r²SCAN ΔSCF on r²SCAN+rVV10 geometries predicts that a surface Al atom (bonded to 3 O, and to C of the adsorbate; 0.5 Å above the adsorbate-free surface's top heavy atom; one of 2 alike) beside reacted InMe3 (split into CH3In (on O) and 2 × CH3 (on Al)) on pristine (0001) facet of α-phase Al2O3 (adsorption density 0.73 nm⁻²) (remark: its lab check passed, but had no case like this; other products may be lower) has a XPS chemical shift of Al 2p3/2 from the substrate component of -0.95 eV, an initial-state contribution to the Al 2p3/2 core-level shift relative to the substrate peak of -1.17 eV and an Al 2p3/2 final-state shift vs. the substrate line of 0.22 eV.